First-principles data

Crystal & System & Functional & Remark & Result \\
\hline
H-covered Si(001)-2×1, strained by −1.5% in its plane & neutral S atom on Si's site, 2.29 nm² cell & r²SCAN+rVV10 & - & mean S–host bond length in the third atomic layer (between the dimer rows) 2.29 Å; d̄(S–host), fourth layer, inter-row site 2.46 Å; average length of the S–host bonds in the fourth atomic layer, directly beneath a dimer row 2.41 Å; mean S-host bond distance (S in the 6th atomic layer) 2.44 Å; d̄(S–host), ninth layer 2.44 Å; mean S–host bond length at a top-layer site stripped of its H 2.31 Å \\
H-terminated GaP(001)-(2×2) & neutral S atom on P's site, a single H on every dimer, surface cell of 1.18 nm² & r²SCAN+rVV10 & - & mean length of the S atom's bonds to the host (in the seventh atomic layer) 2.46 Å; d̄(S–host), ninth layer 2.44 Å \\
H-covered GaN(0001̄) surface & neutral S atom on N's site, fractional H surface coverage 0.75, slab supercell with 1.05 nm² surface area per side & r²SCAN+rVV10 & its electronic state is in doubt; the polar slab has an unscreened field & mean S–host bond distance, first atomic layer (threefold site) 2.30 Å; ⟨d(S–host)⟩, layer 5 2.28 Å \\